Computed values

We ran DFT (PBEsol) on a substitutional Ba impurity at the Sr site in cubic Sr2Ca6RhAg [Fm-3m] (1 in 8) and found that its DOS within ~0.4 eV of E_F is 0.789 states/eV per atom.

We ran hybrid DFT (HSE06) on Ta2Ti3C5 [R-3m] and found that its DOS within ~0.4 eV of E_F is 0.198 states/eV per atom.

We ran DFT (PBEsol) on Pb substituting for Al in Zr6AlC4 [P21/m] (1 in 4) and found that its DOS within ~0.4 eV of E_F is 0.351 states/eV per atom.

When monoclinic La4GePTe2 [P2/m] is calculated with hybrid DFT (HSE06), the DOS within ~0.4 eV of E_F is 0.274 states/eV per atom.

We ran WC on Cr3Si-type V3Pt and found that its DOS within ~0.4 eV of E_F is 1.257 states/eV per atom.

We ran HISS on a neutral N interstitial in Nb2Ru [I4/mmm] (27-atom cell) and found that its DOS within ~0.4 eV of E_F is 0.567 states/eV per atom.

We ran DFT (r2SCAN) on a substitutional Sn impurity at the Ta site in orthorhombic TaNbMnB4 [Imm2] (1 in 5) and found that its DOS within ~0.4 eV of E_F is 0.250 states/eV per atom, its spin polarization near the Fermi level is -4.30 %, its net spin magnetization integrated over the cell is 12.59 Bohr magnetons and its maximum local spin moment is 2.783 Bohr magnetons.

We ran optPBE-vdW on a neutral Rh-on-In antisite in Rh2InP [Pmmn] (32-atom cell) and found that its DOS within ~0.4 eV of E_F is 0.443 states/eV per atom.

When Fe3Sn4 [C2/m] is calculated with DFT (r2SCAN), the DOS within ~0.4 eV of E_F is 0.491 states/eV per atom and the maximum local spin moment is 2.502 Bohr magnetons.

We ran DFT (r2SCAN) on a neutral B interstitial in Co3Pd [P4/mmm] (32-atom cell) and found that its DOS within ~0.4 eV of E_F is 0.844 states/eV per atom, its spin polarization near the Fermi level is -68.39 % and its maximum local spin moment is 2.087 Bohr magnetons.

We ran DFT (r2SCAN) on orthorhombic NiPt3Ag5 [Imm2] and found that its DOS within ~0.4 eV of E_F is 0.787 states/eV per atom and its Ni4Ag5–Pt4Ag5 mixing energy (I4/mmm endmembers as reference) is -13.20 meV per atom.

We ran hybrid DFT (HSE06) on a neutral C interstitial in LaScNi2Sn2 [C2/m] (24-atom cell) and found that its DOS within ~0.4 eV of E_F is 0.373 states/eV per atom.

We ran hybrid DFT (HSE06) on trigonal Pb7Ga2 [P-31m] and found that its DOS within ~0.4 eV of E_F is 0.430 states/eV per atom.

We ran optPBE-vdW on Ba2ZnGa3Al4 [P-4m2] and found that its DOS within ~0.4 eV of E_F is 0.303 states/eV per atom.

We ran DFT (r2SCAN) on Ta substituting for Nb (site 2 of 2) in Nb2TiSiC4 [P3m1] (1 in 8) and found that its DOS within ~0.4 eV of E_F is 0.406 states/eV per atom.

When a substitutional La impurity at the Y site in orthorhombic Y2AuIn8 [Cmmm] (1 in 6) is calculated with DFT (PBEsol), the DOS within ~0.4 eV of E_F is 0.422 states/eV per atom.

We ran HISS on hexagonal Ba2AuCuAs2 [P-6m2] and found that its DOS within ~0.4 eV of E_F is 0.045 states/eV per atom.

We ran DFT (PBEsol) on a neutral Mg-on-Sc antisite in MgScZr2 [Pmm2] (32-atom cell) and found that its DOS within ~0.4 eV of E_F is 1.092 states/eV per atom.

We ran hybrid DFT (HSE06) on In substituting for Sn in Au5Ag5Sn2 [C2/m] (1 in 6) and found that its DOS within ~0.4 eV of E_F is 0.245 states/eV per atom.

We ran DFT (r2SCAN) on Zn substituting for Co (site 1 of 2) in Ti6Co7Al16 [Fm-3m] (1 in 7) and found that its DOS within ~0.4 eV of E_F is 0.540 states/eV per atom.

We ran DFT (PBEsol) on epsilon-Ti2N [P42/mnm] and found that its DOS within ~0.4 eV of E_F is 0.505 states/eV per atom.

We ran DFT (PBEsol) on a neutral Pd antisite on the Sb site (9-fold site) in hexagonal SrPd6Sb4 [P-6m2] (33-atom cell) and found that its DOS within ~0.4 eV of E_F is 0.535 states/eV per atom.

We ran DFT (r2SCAN) on a substitutional B impurity at the N site (site 4 of 8) in trigonal Ti2Mo5CrN8 [P3m1] (12.5% B) and found that its DOS within ~0.4 eV of E_F is 0.386 states/eV per atom, its spin polarization near the Fermi level is -4.85 %, its net spin magnetization integrated over the cell is 0.298 Bohr magnetons and its maximum local spin moment is 0.291 Bohr magnetons.

When a neutral Zn vacancy (next to 2 Pd and 10 Zn) in cubic PdZn7 [Fm-3m] (32-atom cell) is calculated with hybrid DFT (HSE06), the DOS within ~0.4 eV of E_F is 0.203 states/eV per atom.

When a substitutional Pb impurity at the Mg site in orthorhombic MgGa [Cmcm] (1 in 12) is calculated with vdW-DF-cx, the DOS within ~0.4 eV of E_F is 0.308 states/eV per atom.

We ran rev-vdW-DF2 on a neutral Pd vacancy in tetragonal NbPd4 [I4/m] (40-atom cell) and found that its DOS within ~0.4 eV of E_F is 0.780 states/eV per atom.

We ran DFT (PBEsol) on a neutral C vacancy (next to 5 Hf and 1 Ta) in Hf5Ta2C7 [P-1] (28-atom cell) and found that its DOS within ~0.4 eV of E_F is 0.228 states/eV per atom.

When a neutral In vacancy (next to 1 Ge and 2 In) in monoclinic Ba3In4Ge2 [C2/m] (27-atom cell) is calculated with HSE12s, the DOS within ~0.4 eV of E_F is 0.301 states/eV per atom.

We ran r2SCAN+SOC on a neutral Ta-on-Nb antisite in Ta5NbC6 [P-3m1] (48-atom cell) and found that its DOS within ~0.4 eV of E_F is 0.288 states/eV per atom.

When TaRuCoGa [F-43m] is calculated with r2SCAN+rVV10, the DOS within ~0.4 eV of E_F is 0.363 states/eV per atom, the spin polarization near the Fermi level is 92.37 % and the maximum local spin moment is 1.142 Bohr magnetons.

We ran DFT (PBEsol) on a neutral Al-on-Zr antisite in Zr3Co2PdAl3 [P31m] (27-atom cell) and found that its DOS within ~0.4 eV of E_F is 0.623 states/eV per atom.

We ran DFT (r2SCAN) on neutral interstitial H in trigonal Zr6RhSb2 [P31m] (27-atom cell) and found that its DOS within ~0.4 eV of E_F is 0.694 states/eV per atom.